Q: What does EAM (force field) give for Pt5Mg (P4/mmm)?
A: The Hill-averaged shear modulus GH is 42.41 GPa, the polycrystalline Young's modulus (Hill) is 117.2 GPa, the C11 is 274.4 GPa, the C12 is 115.1 GPa, the C13 is 131.7 GPa and the C33 is 198.0 GPa.

Q: What does SevenNet-0 (machine-learned potential) give for LaRu2GeP (No. 107)?
A: The Hill-averaged shear modulus GH is 34.64 GPa, the polycrystalline Young's modulus (Hill) is 94.50 GPa, the C11 is 204.1 GPa, the C12 is 117.7 GPa, the C13 is 86.19 GPa and the C33 is 118.5 GPa.

Q: What does PET-OMat-S (machine-learned potential) give for ScZr4NbSi4 (No. 83)?
A: The Hill-averaged shear modulus GH is 83.94 GPa, the polycrystalline Young's modulus (Hill) is 207.4 GPa, the C11 is 246.3 GPa, the C12 is 69.54 GPa, the C13 is 86.43 GPa and the C33 is 199.5 GPa.

Q: What does PET-OMat-S (machine-learned potential) give for ZrRuGa (No. 74)?
A: The Hill-averaged shear modulus GH is 47.99 GPa, the polycrystalline Young's modulus (Hill) is 129.9 GPa, the isotropic Poisson ratio (VRH) is 0.354, the longitudinal sound velocity vl (polycrystalline) is 4.959 km/s, the vt (polycrystal) is 2.360 km/s and the Debye temperature derived from elastic moduli is 308.4 K.